Within DFT (PBE), Ga4InP3As2 [No. 160] (+3% uniaxial strain parallel to [0001]) is found to have a cell volume per atom of 24 Å³ per atom.